Computed values

YIn2Sn in I-4m2, No. 119
functional: DFT (r2SCAN)
mean net atomic charge of Y from Bader analysis: 1.47 e
mean net atomic charge of In from Bader analysis: -0.38 e
mean net atomic charge of Sn from Bader analysis: -0.70 e

K4P21I in Cmcm, No. 63
functional: r2SCAN+rVV10
mean net atomic charge of K from Bader analysis: 0.83 e
mean net atomic charge of P from Bader analysis: -0.12 e
mean net atomic charge of I from Bader analysis: -0.83 e

NH4NaMnP2O7·3H2O in Cc, No. 9
functional: r2SCAN+U
mean net atomic charge of Na from Bader analysis: 0.90 e
mean net atomic charge of Mn from Bader analysis: 1.62 e
mean net atomic charge of P from Bader analysis: 3.86 e
mean net atomic charge of O from Bader analysis: -1.48 e
mean net atomic charge of N from Bader analysis: -1.20 e
mean net atomic charge of H from Bader analysis: 0.58 e

Ca2RhAu in P4/mmm
functional: DFT (r2SCAN)
mean net atomic charge of Ca from Bader analysis: 1.32 e
mean net atomic charge of Rh from Bader analysis: -1.48 e
mean net atomic charge of Au from Bader analysis: -1.16 e

VNiP2 in Pnma, No. 62
functional: DFT (r2SCAN)
mean net atomic charge of V from Bader analysis: 1.20 e
mean net atomic charge of Ni from Bader analysis: 0.10 e
mean net atomic charge of P from Bader analysis: -0.65 e

Li2AgUBr8 in P-1, No. 2
functional: r2SCAN+U
mean net atomic charge of Li from Bader analysis: 0.90 e
mean net atomic charge of Ag from Bader analysis: 0.53 e
mean net atomic charge of U from Bader analysis: 2.30 e
mean net atomic charge of Br from Bader analysis: -0.58 e

GeP (germanium phosphide) in R3m, No. 160
functional: r2SCAN+rVV10
mean net atomic charge of Ge from Bader analysis: 0.51 e
mean net atomic charge of P from Bader analysis: -0.51 e

CoRh4Zn2Sn in P4/mmm
functional: DFT (r2SCAN)
mean net atomic charge of Co from Bader analysis: 0.50 e
mean net atomic charge of Rh from Bader analysis: -0.57 e
mean net atomic charge of Zn from Bader analysis: 0.47 e
mean net atomic charge of Sn from Bader analysis: 0.81 e

AgAu5Si in P4/mmm, No. 123
functional: DFT (r2SCAN)
mean net atomic charge of Ag from Bader analysis: 0.27 e
mean net atomic charge of Au from Bader analysis: -0.26 e
mean net atomic charge of Si from Bader analysis: 1.02 e

SrNi2AsN in Cmcm, No. 63
functional: DFT (r2SCAN)
mean net atomic charge of Sr from Bader analysis: 1.42 e
mean net atomic charge of Ni from Bader analysis: 0.28 e
mean net atomic charge of As from Bader analysis: -0.66 e
mean net atomic charge of N from Bader analysis: -1.32 e

CsKHgO2 in I4mm, No. 107
functional: DFT (r2SCAN)
mean net atomic charge of Cs from Bader analysis: 0.81 e
mean net atomic charge of K from Bader analysis: 0.85 e
mean net atomic charge of Hg from Bader analysis: 0.65 e
mean net atomic charge of O from Bader analysis: -1.16 e

Ca2RuO4 (dicalcium ruthenate) in Pbca, No. 61
functional: DFT (r2SCAN)
mean net atomic charge of Ca from Bader analysis: 1.58 e
mean net atomic charge of Ru from Bader analysis: 1.80 e
mean net atomic charge of O from Bader analysis: -1.24 e

NdYbS3 in Cmcm, No. 63
functional: DFT (r2SCAN)
mean net atomic charge of Nd from Bader analysis: 1.97 e
mean net atomic charge of Yb from Bader analysis: 1.85 e
mean net atomic charge of S from Bader analysis: -1.27 e

CeCrOS2 in C2/m, No. 12
functional: DFT (r2SCAN)
mean net atomic charge of Ce from Bader analysis: 2.04 e
mean net atomic charge of Cr from Bader analysis: 1.46 e
mean net atomic charge of O from Bader analysis: -1.29 e
mean net atomic charge of S from Bader analysis: -1.10 e

Ba2Pt4GaSb3 in P-4m2
functional: DFT (r2SCAN)
mean net atomic charge of Ba from Bader analysis: 1.30 e
mean net atomic charge of Pt from Bader analysis: -1.02 e
mean net atomic charge of Ga from Bader analysis: 0.47 e
mean net atomic charge of Sb from Bader analysis: 0.33 e

Ag3Au8In2 in Cmmm, No. 65
functional: DFT (r2SCAN)
mean net atomic charge of Ag from Bader analysis: 0.22 e
mean net atomic charge of Au from Bader analysis: -0.31 e
mean net atomic charge of In from Bader analysis: 0.89 e

C12H20BPSi in P2_1, No. 4
functional: r2SCAN+rVV10
mean net atomic charge of Si from Bader analysis: 2.90 e
mean net atomic charge of B from Bader analysis: 1.72 e
mean net atomic charge of C from Bader analysis: -0.42 e
mean net atomic charge of P from Bader analysis: 1.59 e
mean net atomic charge of H from Bader analysis: -0.06 e

NaLi2TaO4 in I-42m, No. 121
functional: DFT (r2SCAN)
mean net atomic charge of Na from Bader analysis: 0.88 e
mean net atomic charge of Li from Bader analysis: 0.90 e
mean net atomic charge of Ta from Bader analysis: 2.78 e
mean net atomic charge of O from Bader analysis: -1.37 e

Sr2CaSn5 in Cmcm, No. 63
functional: DFT (r2SCAN)
mean net atomic charge of Sr from Bader analysis: 1.33 e
mean net atomic charge of Ca from Bader analysis: 1.38 e
mean net atomic charge of Sn from Bader analysis: -0.81 e

C13H12Br2N4OPb in P-1, No. 2
functional: r2SCAN+rVV10
mean net atomic charge of Pb from Bader analysis: 1.30 e
mean net atomic charge of C from Bader analysis: 0.33 e
mean net atomic charge of O from Bader analysis: -1.24 e
mean net atomic charge of N from Bader analysis: -1.09 e
mean net atomic charge of H from Bader analysis: 0.12 e
mean net atomic charge of Br from Bader analysis: -0.67 e

Ti5Si2Bi2 in Cmce, No. 64
functional: DFT (r2SCAN)
mean net atomic charge of Ti from Bader analysis: 1.18 e
mean net atomic charge of Si from Bader analysis: -1.73 e
mean net atomic charge of Bi from Bader analysis: -1.21 e

C8H3ClN3OS4 in Pna2_1, No. 33
functional: r2SCAN+rVV10
mean net atomic charge of C from Bader analysis: 0.36 e
mean net atomic charge of H from Bader analysis: 0.12 e
mean net atomic charge of O from Bader analysis: -1.19 e
mean net atomic charge of N from Bader analysis: -1.34 e
mean net atomic charge of S from Bader analysis: 0.55 e
mean net atomic charge of Cl from Bader analysis: -0.24 e

V4GaAl3 in C2/m, No. 12
functional: DFT (r2SCAN)
mean net atomic charge of V from Bader analysis: 0.34 e
mean net atomic charge of Ga from Bader analysis: -1.19 e
mean net atomic charge of Al from Bader analysis: -0.06 e

YAuIn3 in I4mm, No. 107
functional: DFT (r2SCAN)
mean net atomic charge of Y from Bader analysis: 1.73 e
mean net atomic charge of Au from Bader analysis: -1.49 e
mean net atomic charge of In from Bader analysis: -0.08 e